Computed values

We ran r2SCAN + spin-orbit coupling on HfMn6Si6 in P6/mmm and found that its magnetic anisotropy constant is 0.046 MJ/m³ and its magnetic anisotropy energy is 0.0080 meV per magnetic atom.